With SevenNet-0 (machine-learned potential), we obtain for Na3AuO (Pm-3m) (remark: without LO-TO splitting) a highest Γ-point phonon frequency of 329 1/cm.